When the reaction C2H5S* + H2O → EtSH + OH* at a full inhibitor layer of ethanethiol (bound by EtSH + OH* → C2H5S* + H2O; 3.3 per nm²) on a-HfO2 slab with 6.7 surface OH per nm² (1.19 nm² cell) is calculated with r2SCAN+rVV10 (remark: one patch of a glass that a learned potential made; the reference surface relaxed to a lower form; the saddle may be that of another motion), the QTAIM charge of the reacting S atom at the transition state is -0.61 e, the QTAIM charge of the reacting O atom at the transition state is -1.29 e and the QTAIM charge of the reacting H atom at the transition state is 0.55 e.